Computed values

Task: estimate the ωB97M-V//ωB97X-D3(BJ) result for the gas-phase proton-transfer reaction SiHCl3 + N2H4 → SiCl3NHNH2 + H2.
Answer: molar reaction enthalpy ΔrH at T = 298 K -65.5 kJ mol⁻¹, reaction Gibbs energy ΔrG at 100 °C and 1 bar -52.3 kJ mol⁻¹, reaction Gibbs energy ΔrG at 200 °C and 1 bar -48.9 kJ mol⁻¹, reaction Gibbs energy ΔrG at 300 °C and 1 bar -45.9 kJ mol⁻¹ and reaction Gibbs energy ΔrG at 400 °C and 1 bar -43.2 kJ mol⁻¹

Q: What does CCSD(T)//PBE0-D3(BJ) give for the gas-phase reaction TaBr5 + SiH4 → TaHBr4 + SiH3Br (remark: not checked against measurements)?
A: The ΔH(298 K) of reaction is 35.0 kJ mol⁻¹.